{"compound": "NaH4O2I", "space_group": "P-1", "system": "Te-on-I substitution, 1 in every 6 substituted", "method": "DFT-PBEsol", "net spin moment of the cell [μB]": 1, "largest spin moment on one atom [μB]": 0.351}
{"compound": "SrCsF3", "space_group": "P4/mbm", "system": "neutral vacant F site (2-fold site), supercell size: 30 atoms", "method": "DFT-PBEsol", "net spin moment of the cell [μB]": 1, "largest spin moment on one atom [μB]": 0.026}
{"compound": "Bi2LaLi2Na", "space_group": "C2/m", "system": "Ca-on-Na substitution, 1 in every 4 substituted", "method": "DFT-HSE06", "remark": "doubtful", "net spin moment of the cell [μB]": 0.251, "largest spin moment on one atom [μB]": 0.030}
{"compound": "Mg2Cd3ZnTe6", "space_group": "P-4m2", "system": "neutral Mg vacancy, 24-atom cell", "method": "DFT-r2SCAN", "remark": "doubtful: the moment doesn't fit the electron count, so bands are partly filled on this k-mesh", "net spin moment of the cell [μB]": 1.856, "largest spin moment on one atom [μB]": 0.258}
{"compound": "MnMgRb2F6", "space_group": "Fm-3m", "system": "neutral vacant Mg site, supercell size: 40 atoms", "method": "r²SCAN+rVV10", "net spin moment of the cell [μB]": 18, "largest spin moment on one atom [μB]": 4.447}
{"compound": "ilmenite-type TiZnO3", "space_group": "R-3", "system": "Mg-on-Ti substitution, 1 in every 8 substituted", "method": "r²SCAN+D3(BJ)", "net spin moment of the cell [μB]": 2, "largest spin moment on one atom [μB]": 0.213}
{"compound": "ilmenite-type VCuO3", "space_group": "R-3", "system": "Bi-on-vanadium substitution, 1 in every 8 substituted", "method": "TASK", "net spin moment of the cell [μB]": 2, "largest spin moment on one atom [μB]": 0.380}
{"compound": "NbOBr3", "space_group": "P-421m", "system": "neutral vacant Nb site, supercell size: 40 atoms", "method": "TASK", "net spin moment of the cell [μB]": 1.001, "largest spin moment on one atom [μB]": 0.391}
{"compound": "Rb2LiCrBr6", "space_group": "P-3m1", "system": "Ba substituting for Rb, 1 in 6", "method": "DFT-r2SCAN", "net spin moment of the cell [μB]": 10, "largest spin moment on one atom [μB]": 3.235}
{"compound": "Cu2SiS3", "space_group": "Cmc21", "system": "Fe-on-Si substitution, 1 in every 6 substituted", "method": "DFT-PBEsol", "net spin moment of the cell [μB]": 3.993, "largest spin moment on one atom [μB]": 2.881}
{"compound": "ordered Mg0.875Zn0.125O", "space_group": "Pmmm", "system": "neutral vacant Mg site (site 2 of 4), supercell size: 32 atoms", "method": "TASK", "net spin moment of the cell [μB]": 2, "largest spin moment on one atom [μB]": 0.240}
{"compound": "KN2O2SF5", "space_group": "P21/m", "system": "P-on-O substitution (2-fold site), 1 in every 8 substituted", "method": "r²SCAN+D3(BJ)", "net spin moment of the cell [μB]": 1, "largest spin moment on one atom [μB]": 0.262}